{"formula": "fluorinated anatase TiO2(001), with 4.7 terminal F per nm²", "xc": "r2SCAN ΔSCF on r2SCAN+rVV10 geometries", "remark": "its lab check passed, but had no case like this; the real surface's full reconstruction is left out; its calibration, in a metal, may not carry over", "Ti 2p3/2 binding energy (interior line, about 5 Å deep, referenced to the vacuum level, calibrated to one measured line) [eV]": 464.37}
{"formula": "pristine (001) facet of C54-type TiSi₂", "case": "surface Ti atom (bonded to H and 8 Si; level with the adsorbate-free surface's top heavy atom) beside intact adsorbed SiH2Cl2, areal coverage of 0.64 per square nanometer", "xc": "r2SCAN ΔSCF on r2SCAN+rVV10 geometries", "remark": "its lab check passed, but had no case like this; the thin slab distorts; the surface is metastable, as it has a lower form; its calibration, in a metal, may not carry over; at best metastable, as a reacted form is lower", "Ti 2p3/2 core-level binding energy (CLBE, Fermi-level reference, aligned to one measured peak) [eV]": 453.91}
{"formula": "TiN(111) with a complete O monolayer at the would-be N positions and 1/3 ML of H bound to O", "case": "surface Ti atom (bonded to 3 O, and to 2 Cl of the adsorbate; 1.0 Å above the adsorbate-free surface's top heavy atom) beside reacted Cl2 (split into 2 × Cl (on Ti)), areal coverage of 1.08 per square nanometer", "xc": "r2SCAN ΔSCF on r2SCAN+rVV10 geometries", "remark": "its lab check passed, but had no case like this; an idealized termination; its calibration, in a metal, may not carry over; other products may be lower", "Ti 2p3/2 core-level binding energy (CLBE, Fermi-level reference, aligned to one measured peak) [eV]": 456.06}
{"formula": "amorphous HfO2 between TiN(001) electrodes with 5.2 more O per nm²", "case": "Ti atom (bonded to 5 N at 2.00 to 2.13 Å and 1 F at 2.17 Å; bonded to the added F; 4.1 Å into the electrode from the electrode's outer plane) at interstitial F (2.3 Å into the electrode from the electrode's outer plane) in a stack", "xc": "LAK ΔSCF on r2SCAN geometries", "remark": "atoms' shifts narrowly missed their lab check; one small model of the interface; the stack has a lower, rebuilt form; includes a wider rearrangement of the stack; atoms move off their sites; a lower structure may be missing", "Ti 2p3/2 core-electron binding energy (CEBE) from the Fermi level, with one-line calibration to experiment [eV]": 454.83, "Ti 2p BE shift vs. the mean BE inside the defect-free electrode [eV]": -0.10}